{"compound": "NH adsorbed on Si-terminated tetragonal MoSi2(112)", "system": "1.24 nm² cell", "method": "optB88-vdW//rev-vdW-DF2", "remark": "not checked against measurements", "E_f per adsorbate at 0.8 nm⁻² (average, referenced to NH3(g) and H2(g)) [eV]": -0.67, "E_f per adsorbate at 2.4 nm⁻² (average, referenced to NH3(g) and H2(g)) [eV]": -0.67, "E_f per adsorbate at 4.8 nm⁻² (average, referenced to NH3(g) and H2(g)) [eV]": -0.62}
{"compound": "the gas-phase dissociation ScCl2(OiPr) → ScCl2 + OiPr", "method": "PBE0-D3(BJ)//ωB97X-D3(BJ)", "remark": "not checked against measurements", "D_0 [eV]": 5.08}
{"compound": "amorphous oxide with a metal composition of In:Ga:Zn = 1:3:2", "system": "O atom (neighbours Ga at 1.82 Å (which has 4 O), Ga at 1.92 Å (4 O), Zn at 1.99 Å (4 O)), defect-free, quenched sample 5", "method": "LAK ΔSCF on r2SCAN geometries", "remark": "not checked against measurements; a learned potential made the glass", "E_B(O 1s) − ⟨E_B(O 1s, defect-free film)⟩ [eV]": -0.38}
{"compound": "step in which adsorbed CH3C(C)CHC(C)CH3 and adsorbed O react to give adsorbed CH3C(C)CHC(C)CH2 and adsorbed OH on Ru(0001)", "method": "r2SCAN+rVV10//rev-vdW-DF2", "remark": "the same calculation in rev-vdW-DF2 missed its lab check; the barrier may be too low, as DFT didn't follow the whole path", "activation energy relative to the separately adsorbed reactants [eV]": 1.87}